First-principles data

formula  system  theory  remark  result
GaN  defect pair of H in an interstitial position and a Mg atom occupying a Ga lattice site, charge 0, Cs symmetry, local vibrational mode: the highest of 4, mainly a stretch of N-H  r²SCAN  -  H→D isotope shift of the defect's harmonic vibrational frequency -894.1 cm⁻¹; H/D wavenumber ratio in the harmonic approximation on deuteration of the defect 1.369; Δω_harm (¹⁴N → ¹⁵N at an N site 1.03 Å from the defect H) -7.1 cm⁻¹
4H-CSi  defect pair of a Ge atom occupying a Si lattice site and a C-on-Si antisite, 4H polytype, charge 0, Cs symmetry, local vibrational mode: the 4th highest of 4, mainly a stretch of C-C, in a phonon gap  r²SCAN  its lab check passed, but had no case like this  Δω_harm (¹²C→¹³C at defect C) -3.4 cm⁻¹; Δω_harm (¹²C→¹³C, one C at 1.68 Å from defect C) -12.1 cm⁻¹
monoclinic HfO2  defect pair of an Y atom occupying a Hf lattice site and a Si atom occupying a Hf lattice site, charge -1, C1 symmetry, local vibrational mode: the highest of 3, mainly a stretch of O-Si  r²SCAN  its lab check passed, but had no case like this; the structure may be metastable in r2SCAN  harmonic vibrational frequency shift on substituting ³⁰Si for the defect's ²⁸Si -11.0 cm⁻¹; Δω_harm (¹⁶O → ¹⁸O at an O site 1.63 Å from the defect Si) -34.7 cm⁻¹
alpha-quartz O2Si  defect pair of a C atom occupying a Si lattice site and a B atom occupying a Si lattice site, charge 0, C1 symmetry, local vibrational mode: the 2nd highest of 6  r²SCAN  its lab check passed, but had no case like this  ¹¹B→¹⁰B isotope shift of the harmonic frequency for the defect's B atom 37.7 cm⁻¹
Si  defect pair of H in an interstitial position and C in an interstitial position, charge +1, Cs symmetry, local vibrational mode: the highest of 7, mainly a stretch of C-H  r²SCAN  -  H→D isotope shift of the defect's harmonic vibrational frequency -788.2 cm⁻¹; H/D wavenumber ratio in the harmonic approximation on deuteration of the defect 1.364; Δω_harm (¹²C→¹³C at defect C) -8.4 cm⁻¹
beta-N4Si3  C in an interstitial position, charge +3, Cs symmetry, local vibrational mode: the 3rd highest of 3, in a phonon gap  r²SCAN  its lab check passed, but had no case like this; may lie within the host's longitudinal optical band  Δω_harm (¹²C→¹³C at defect C) -3.3 cm⁻¹